Compound, Space group, Case, Method, Remark, Result
NiCo3, P4/mmm, -, PBEsol, doubtful, density of states within about 0.2 eV of the Fermi level 1.312 states/eV per atom
Ga5N4As, "R3m, rhombohedral", -, HSE06, -, density of states within about 0.2 eV of the Fermi level 0.036 states/eV per atom
MgWMn2B4, Pmmm, on the lattice of MgCrMn2B4, r2SCAN, -, density of states within about 0.2 eV of the Fermi level 0.387 states/eV per atom; shear modulus (Hill average) 178.6 GPa; Young's modulus (Hill average) 439.3 GPa; Poisson's ratio (Hill average) 0.230; longitudinal speed of sound in a polycrystal 7.798 km/s; transverse speed of sound in a polycrystal 4.617 km/s
Ir7Pd2, P-31m, on the lattice of Ir7Ni2, r2SCAN, -, density of states within about 0.2 eV of the Fermi level 1.011 states/eV per atom
MnNbZn6, "P4/mmm, tetragonal", -, HSE06, -, density of states within about 0.2 eV of the Fermi level 0.230 states/eV per atom; spin polarisation near the Fermi level -8.71 %; largest spin moment on one atom 4.155 μB
Mn5Pt4Au, P4/mmm, -, PBEsol, not the ground state, density of states within about 0.2 eV of the Fermi level 0.594 states/eV per atom; shear modulus (Hill average) 64.83 GPa; Young's modulus (Hill average) 172.8 GPa; elastic constant C11 254.4 GPa; elastic constant C12 89.16 GPa; elastic constant C13 164.1 GPa
VReFe4, F-43m, -, PBEsol+SOC, -, "density of states within about 0.2 eV of the Fermi level 1.578 states/eV per atom; largest spin moment on one atom 1.558 μB; largest orbital moment on one atom, in size 0.101 μB"
Pd2CuGa, "P4/mmm, tetragonal", (001) in-plane biaxial strain of -0.8%, r2SCAN, -, "density of states within about 0.2 eV of the Fermi level 0.181 states/eV per atom; mean Fermi velocity 6.269 10⁵ m/s; energy relative to the unstrained cell 1.101 meV/atom; mean in-plane stress, positive in tension -1.422 GPa"